Calculated properties

At the r²SCAN level, L21 AlNi2Zr (remark: not checked against measurements; the lattice has imaginary phonons at 295 K in one or more functionals) shows a PDOS_Zr-s(E_F)/ΣPDOS(E_F) of 1 %, a Zr d-state weight in the summed PDOS at E_F of 27 %, a PDOS_Al-s(E_F)/ΣPDOS(E_F) of 1 %, a PDOS_Al-p(E_F)/ΣPDOS(E_F) of 14 %, a PDOS_Ni-s(E_F)/ΣPDOS(E_F) of 3 % and a PDOS_Ni-p(E_F)/ΣPDOS(E_F) of 2 %.
At the r²SCAN level, AlAu (space group #11) (remark: not checked against measurements) shows a PDOS_Al-s(E_F)/ΣPDOS(E_F) of 17 %, a PDOS_Al-p(E_F)/ΣPDOS(E_F) of 51 %, an Al d-state weight in the summed PDOS at E_F of 1 %, a PDOS_Au-s(E_F)/ΣPDOS(E_F) of 10 %, a PDOS_Au-p(E_F)/ΣPDOS(E_F) of 7 % and an Au d-state weight in the summed PDOS at E_F of 14 %.
According to r²SCAN, B2 BePd (space group #221) (remark: not checked against measurements; the lattice has imaginary phonons at 295 K in one or more functionals) has a PDOS_Pd-s(E_F)/ΣPDOS(E_F) of 28 %, a PDOS_Pd-p(E_F)/ΣPDOS(E_F) of 5 %, a Pd d-state weight in the summed PDOS at E_F of 49 %, a PDOS_Be-s(E_F)/ΣPDOS(E_F) of 4 % and a PDOS_Be-p(E_F)/ΣPDOS(E_F) of 14 %.
At the r²SCAN level, NRe3 (space group #187) (remark: not checked against measurements) shows a PDOS_Re-s(E_F)/ΣPDOS(E_F) of 1 %, a PDOS_Re-p(E_F)/ΣPDOS(E_F) of 1 %, a Re d-state weight in the summed PDOS at E_F of 92 % and a PDOS_N-p(E_F)/ΣPDOS(E_F) of 6 %.
According to r²SCAN, Cu3Sn (space group #194) (remark: not checked against measurements) has a PDOS_Cu-s(E_F)/ΣPDOS(E_F) of 13 %, a PDOS_Cu-p(E_F)/ΣPDOS(E_F) of 11 %, a Cu d-state weight in the summed PDOS at E_F of 29 %, a PDOS_Sn-s(E_F)/ΣPDOS(E_F) of 5 % and a PDOS_Sn-p(E_F)/ΣPDOS(E_F) of 41 %.
According to r²SCAN, L12 Ir3Ta (space group #221) (remark: not checked against measurements) has a PDOS_Ta-s(E_F)/ΣPDOS(E_F) of 2 %, a PDOS_Ta-p(E_F)/ΣPDOS(E_F) of 1 %, a Ta d-state weight in the summed PDOS at E_F of 10 %, a PDOS_Ir-s(E_F)/ΣPDOS(E_F) of 3 %, a PDOS_Ir-p(E_F)/ΣPDOS(E_F) of 4 % and an Ir d-state weight in the summed PDOS at E_F of 81 %.
According to r²SCAN, CaGe2Ni2 (space group #139) (remark: not checked against measurements) has a PDOS_Ge-s(E_F)/ΣPDOS(E_F) of 3 % and a PDOS_Ge-p(E_F)/ΣPDOS(E_F) of 34 %.
At the r²SCAN level, Cu (space group Fm-3m) (remark: not checked against measurements) shows a PDOS_Cu-s(E_F)/ΣPDOS(E_F) of 37 %, a PDOS_Cu-p(E_F)/ΣPDOS(E_F) of 22 % and a Cu d-state weight in the summed PDOS at E_F of 41 %.
According to r²SCAN, NaCl-type PSn (remark: not checked against measurements) has a PDOS_Sn-s(E_F)/ΣPDOS(E_F) of 23 %, a PDOS_Sn-p(E_F)/ΣPDOS(E_F) of 31 %, a Sn d-state weight in the summed PDOS at E_F of 1 %, a PDOS_P-s(E_F)/ΣPDOS(E_F) of 4 %, a PDOS_P-p(E_F)/ΣPDOS(E_F) of 38 % and a P d-state weight in the summed PDOS at E_F of 2 %.
According to r²SCAN, ScPd (space group Pm-3m) (remark: not checked against measurements) has a PDOS_Sc-s(E_F)/ΣPDOS(E_F) of 10 %, a PDOS_Sc-p(E_F)/ΣPDOS(E_F) of 5 %, a Sc d-state weight in the summed PDOS at E_F of 53 %, a PDOS_Pd-s(E_F)/ΣPDOS(E_F) of 5 %, a PDOS_Pd-p(E_F)/ΣPDOS(E_F) of 8 % and a Pd d-state weight in the summed PDOS at E_F of 18 %.